DFT results

| crystal | space group | theory | result |
|---|---|---|---|
| Re2Ta | P6_3/mmc | r2SCAN | bulk modulus 319 GPa |
| Ti2PbBaO6 | I4mm | r2SCAN, for one domain at 0 K | size of the longitudinal piezoelectric coefficient d along c 108.8 pC/N |